DFT results

* AlGa7N2P6 (No. 160): GGA-PBE V/N 18 A^3/atom